Simulation summary

Formula; Space group; System; Functional; Remark; Result
lutetium pyrogermanate; No. 12; (110)-oriented surface, 10.7 Å film; HSE; -; ionization potential 7.9 eV
In₂V₃TiC₂; No. 156; -; r²SCAN; -; density of states within about 0.4 eV of the Fermi energy 0.590 states/eV per atom
ZnAgMg₂Ba; No. 107; (100)-oriented surface, 4.6 Å film; HISS; -; electron work function 2.8 eV
Cu2CdO4; I41/a; Hg substituting for Cd, 1 in 4; WC; -; "computed maximum gap around the Fermi energy 0.209 eV; computed highest occupied to lowest unoccupied eigenvalue gap 0.209 eV"
Ni₈Pt₂FeMn₅; No. 2; -; PBEsol+DMFT; -; "highest long-lived on-site d-electron moment in the paramagnetic (PM) phase 3.452 Bohr magnetons; largest instantaneous d-electron local moment 3.629 Bohr magnetons"
CdPb₂STe₂; No. 164; (112̄0)-oriented surface, 8.7 Å film; HSE; -; computed band-gap energy 1.5 eV
ordered MgSe₀.₅Te₀.₅; No. 156; (112̄0)-oriented surface, 13.2 Å film; HSE; -; CBM depth below vacuum 3.2 eV
Ni₅Si₃; No. 193; neutral Va_Si center, 32-atom cell, Ni-rich; r2SCAN+rVV10; -; formation enthalpy 0.6 eV
CoSb₂O₃Br₂; -; F_O center (site 2 of 2) in a sheet, 1 in 12; r²SCAN; not the ground state; "lattice parameter along the a axis 5.270 Å; unit-cell parameter b 8.291 Å; geometric thickness (center to center of the outermost atoms) 5.913 Å; average distance from the dopant site to its 3 nearest neighbors 2.217 Å; relative variation of the area per atom 2.114 %"
ordered GaAs₀.₈₇₅Sb₀.₁₂₅; No. 6; neutral Va_As center (site 4 of 7), 32-atom cell, from the pure elements; DFT-LDA; doubtful: it includes the strain energy of another functional's geometry; formation enthalpy 3.1 eV
WNi₃; No. 221; -; PBEsol+DMFT; -; "highest long-lived on-site d-electron moment in the paramagnetic (PM) phase 0.140 Bohr magnetons; largest instantaneous d-electron local moment 1.066 Bohr magnetons; ratio of the quasiparticle effective mass to the band mass 1.215"
FeIr3Ga2; P4/mmm; -; GGA-PBEsol; -; "density of states within about 0.2 eV of the Fermi energy 0.481 states/eV per atom; spin polarization near the Fermi level -49.17 %; G_VRH 82.43 GPa; VRH-averaged elastic modulus E 222.9 GPa; single-crystal elastic constant C11 315.1 GPa; single-crystal elastic constant C12 211.8 GPa"
L21 FeCo₂Si; -; Sb_Si center, 1 in 8; optPBE-vdW; -; "density of states within about 0.4 eV of the Fermi energy 1.149 states/eV per atom; net spin magnetic moment per cell 42.53 Bohr magnetons; maximum local spin moment 2.748 Bohr magnetons"
In₃VMg₂S₈; No. 166; -; GAM; -; "density of states within about 0.4 eV of the Fermi energy 0.280 states/eV per atom; spin polarization near the Fermi level 99.41 %; maximum local spin moment 2.048 Bohr magnetons"
AuPt₄; No. 12; -; r²SCAN; -; Debye temperature (elastic) 206.3 K
B2 nickel monoaluminide; -; -; AM05; -; density of states within about 0.4 eV of the Fermi energy 0.444 states/eV per atom